Task: estimate the r²SCAN+U result for InLa₂NiO₆ (P2₁/c).
Answer: magnitude of the Ni quadrupole coupling constant 12.5 MHz, maximum nickel nuclear quadrupole resonance (NQR) frequency 6.27 MHz, electric field gradient Vzz at In -7.33 ×10²¹ V/m², asymmetry parameter of the electric field gradient at In 0.29, magnitude of the In quadrupole coupling constant 137 MHz and maximum indium nuclear quadrupole resonance (NQR) frequency 22.6 MHz

Q: What does r2SCAN give for Au₂CuZn (I4̄m2)?
A: The magnitude of the Zn quadrupole coupling constant is 1.32 MHz and the maximum zinc nuclear quadrupole resonance (NQR) frequency is 0.397 MHz.